Calculated properties

HSE06 run on C8H5Cl2NO (space group P21/c) finished: computed minimum vertical gap between the valence and conduction bands = 3.44 eV, computed energy gap including spin-orbit interaction = 3.44 eV
r2SCAN+rVV10 run on monoclinic Rb₃CeBi₂S₆ (space group C2/m, no. 12) finished: VBM offset between the two spin channels = 1.66 eV, E_CBM(opposite spin) − E_CBM = 0.01 eV
r2SCAN+rVV10 run on trigonal KSrScCl₆ (space group P3̄1c, no. 163) finished: Vzz(Cl) = 4.88 ×10²¹ V/m², EFG asymmetry parameter η at the Cl site = 0.66, Cl quadrupolar coupling constant CQ (absolute value) = 9.64 MHz, highest Cl NQR frequency = 5.16 MHz
r2SCAN run on hexagonal La₂Al₃Ge (space group P6̄m2, no. 187) finished: mean atomic volume = 24.7 Å3/atom
r2SCAN run on monoclinic Rh₆PtSn (space group C2/m, no. 12) finished: n(Sn 5p) per atom summed over filled states = 2.6, occupied Sn 5p band centre relative to EF = -4.49 eV
r2SCAN run on tetragonal Y₂Ni₂Ag (space group P4/mbm, no. 127) finished: Re(ε) at 633 nm = -5.4, imaginary part of the relative permittivity at 633 nm = 19
r2SCAN shifted to the HSE06 gap run on orthorhombic RbNa₂H₃ (space group Immm, no. 71) finished: na(589 nm) = 1.68, refractive index along the b axis at 589 nm = 1.66, index of refraction for c-polarized light (589 nm) = 1.69
r2SCAN run on orthorhombic CaAsO₃ (space group Cmcm, no. 63) finished: n(As 4s) per atom summed over filled states = 1.0, occupied As 4s band centre relative to EF = -8.83 eV, n(As 4p) per atom summed over filled states = 1.5, occupied As 4p band centre relative to EF = -6.00 eV, n(O 2p) per atom summed over filled states = 5.1, occupied O 2p band centre relative to EF = -4.36 eV
r2SCAN run on tetragonal MgBeS₂ (space group P4̄m2, no. 115) finished: E_f = -1.34 eV/atom
r2SCAN+rVV10 run on monoclinic CoTaTe₂ (space group P2₁/c, no. 14) finished: largest magnetic moment from the spin density integrated over an atomic sphere = 1.05 μB, relative energy of the lowest-lying non-altermagnetic spin structure (lowest altermagnet taken as zero) = -2.5 meV per magnetic atom
r2SCAN run on blue gold (AuIn₂) finished: n(Au 5d) per atom summed over filled states = 9.5, occupied Au 5d band centre relative to EF = -5.37 eV, n(In 5s) per atom summed over filled states = 1.2, occupied In 5s band centre relative to EF = -5.59 eV, n(In 5p) per atom summed over filled states = 2.0, occupied In 5p band centre relative to EF = -3.61 eV
r2SCAN run on tetragonal LaIrPtGa₂ (space group P4/nmm, no. 129) finished: bulk modulus = 136 GPa
r2SCAN shifted to the HSE06 gap run on monoclinic La₂SiO₅ finished: static index of refraction (electronic only) = 1.86, electronic dielectric constant = 3.46, refractive index at a wavelength of 589 nm = 1.89, birefringence Δn at long wavelengths = 0.045, birefringence Δn at 589 nm = 0.047, Abbe coefficient = 48 [experiment: refractive index 1.875 (at 589 nm, greatest principal value)]
r2SCAN run on Zr2Ru12Si7 (space group P-6) finished: ε2^inter(0.5 eV) = 95, ε2^inter(0.75 eV) = 54, ε2^inter(1 eV) = 40, ε2^inter(1.25 eV) = 35, ε2^inter(1.5 eV) = 31, ε2^inter(2 eV) = 24
r2SCAN+U run on KBe2VF8 (space group R-3) finished: energy above the hull (EAH) = 19 meV per atom, calculated density = 2.84 g/cm^3
r2SCAN run on Mg6NiCoO8 (space group P4/mmm) finished: mean atomic spin moment of nickel including its induced spin density = 1.81 μB, mean atomic spin moment of cobalt including its induced spin density = 2.84 μB
r2SCAN+U run on MgFe3Cr8O16 (space group P-4m2) finished: modulus of rigidity = 70.0 GPa, Young's modulus E = 187 GPa, Poisson's ratio ν = 0.34, calculated density = 4.87 g/cm^3, bulk modulus B = 191 GPa, universal elastic anisotropy index = 0.60
r2SCAN run on monoclinic Y₃Cu₄Ag₂ (space group C2/m, no. 12) finished: n(Y 4d) per atom summed over filled states = 2.2, occupied Y 4d band centre relative to EF = -2.22 eV, n(Cu 3d) per atom summed over filled states = 9.7, occupied Cu 3d band centre relative to EF = -3.09 eV, n(Ag 4d) per atom summed over filled states = 9.8, occupied Ag 4d band centre relative to EF = -5.47 eV
r2SCAN run on Hf2MoRu (space group P4/mmm) finished: hyperbolic bandwidth = 0.00 eV, absorptive part ε2 of the interband dielectric function averaged from 800 to 2500 nm = 28
r2SCAN run on La2YMgCo (space group P4/mmm) finished: magnetic moment = 0.00 Bohr magnetons per atom
r2SCAN+U run on BaMn(PO4)F2 (space group P21/c) finished: Pugh's ductility index (B/G) = 2.96, longitudinal wave speed cL = 4.90 km s⁻¹, sound velocity vT (shear mode) = 2.37 km s⁻¹, average speed of sound = 2.66 km s⁻¹, Debye temperature = 335 K, minimum lattice contribution to the thermal conductivity = 0.96 W/m-K
r2SCAN run on Mo2Mn5SiB2 (space group P4/mbm) finished: Vzz(Mo) = 7.85 ×10²¹ V/m², EFG asymmetry parameter η at the Mo site = 0.03, Mo quadrupolar coupling constant CQ (absolute value) = 4.18 MHz, highest Mo NQR frequency = 1.25 MHz, Vzz(Si) = 0.34 ×10²¹ V/m², EFG asymmetry parameter η at the Si site = 0.00
r2SCAN+rVV10 run on trigonal Bi₂Sn₂S₅ (space group P3̄m1, no. 164) finished: n(S 3p) per atom summed over filled states = 4.6, DOS-weighted average of E − E_VBM over occupied S 3p states = -3.15 eV
r2SCAN+U run on trigonal PbCdNiF₆ (space group P3̄1c, no. 163) finished: magnetic moment = 0.00 Bohr magnetons per atom
r2SCAN+rVV10 run on rhombohedral Y₈GaTe₄Se₃ (space group R3̄m, no. 166) finished: N_4d(EF) of Y in states/(eV·Y atom) = 0.48, N_4s(EF) of Ga in states/(eV·Ga atom) = 0.003, N_4p(EF) of Ga in states/(eV·Ga atom) = 0.12, N_5s(EF) of Te in states/(eV·Te atom) = 0.004, N_5p(EF) of Te in states/(eV·Te atom) = 0.066, N_4p(EF) of Se in states/(eV·Se atom) = 0.040
r2SCAN+rVV10 shifted to the HSE06 gap run on Rb3DyCl6 (space group P21/c) (remark: 4f levels left out) finished: energy at which direct absorption first reaches 1 per micrometre = 6.88 eV, computed absorption threshold measured from the band-gap energy = 0.12 eV, energy at which direct absorption first reaches 10 per micrometre = 7.01 eV, optical absorption coefficient for vertical transitions at a wavelength of 589 nm = 0.00 per μm, ideal PCE at 0.5 μm absorber thickness (direct transitions only) = 0.0 %
r2SCAN run on FeNiAl2 (space group Fm-3m) finished: ⟨V_Bader⟩(Fe) = 17.9 Å3, ⟨V_Bader⟩(Ni) = 17.6 Å3, ⟨V_Bader⟩(Al) = 5.9 Å3
r2SCAN run on monoclinic NaGdGe₂O₆ (space group C2/c, no. 15) finished: energy above the hull (EAH) = 20 meV per atom, crystal binding energy relative to isolated atoms = 5.37 eV/atom, calculated density = 5.02 g/cm^3
r2SCAN+rVV10 shifted to the HSE06 gap run on hexagonal LaHBr₂ (space group P6₃/mmc, no. 194) finished: ordinary refractive index at 589 nm = 2.12, index of refraction for c-polarized light (589 nm) = 2.03
r2SCAN run on monoclinic Eu₄Ir₈As₇ (space group P2₁/m, no. 11) finished: size of the spin moment per europium atom with spin-orbit interaction included = 6.65 μB
r2SCAN run on monoclinic BaO₂ (space group C2/c, no. 15) finished: bulk modulus = 67 GPa [experiment: BaO2 (I4/mmm): bulk modulus 105 GPa]
r2SCAN+rVV10 run on orthorhombic ordered K₀.₇₅Na₀.₂₅Se (space group Immm, no. 71) finished: energy above the hull (EAH) = 61 meV per atom, crystal binding energy relative to isolated atoms = 2.87 eV/atom, calculated density = 2.95 g/cm^3